crystal; theory; shortest Mg-O distance, centre to ligand [Å]; longest Mg-O bond length, centre to ligand [Å]; intrinsic atomic orbital (IAO) charge of the central Mg atom [e]; Bader charge of the central Mg atom [e]; M···M distance (M = central atom) [Å]
gaseous [Mg(OtBu)2]2; PBE0-D3(BJ); 1.775; 1.936; 1.69; 1.75; 2.855